First-principles data

Formula; Space group; System; Theory; Remark; Result
(1 1 0)-oriented Co2Ni3 surface; No. 139; slab thickness = 3.4 Å; HSE06 hybrid DFT; doubtful: the run may have ended in a false, metastable or unconverged electronic or spin state; "mean density of states in a window of roughly ±0.2 eV centred on E_F 0.252 states/eV per atom; spin polarisation in the vicinity of the Fermi level 10.51 %; largest on-site spin moment 2.216 Bohr magnetons"
Y8P3Te4Se; R-3m; Lu substituting for Y (next to 3 P and 3 Te), 1 in 16; HISS; -; mean density of states in a window of roughly ±0.4 eV centred on E_F 0.302 states/eV per atom
Cd3Pb2Sn3S8; No. 25; -; PET-OMat-S (machine-learned potential); -; formation enthalpy -0.45 eV per atom
Ge2SnF8; No. 12; -; rVV10; -; atomic volume 15.4 A^3/atom